First-principles data

crystal; symmetry; functional; remark; highest-frequency Γ mode without LO–TO splitting [cm-1]
B6C; R-3m; r2SCAN meta-GGA; without LO-TO splitting; 1213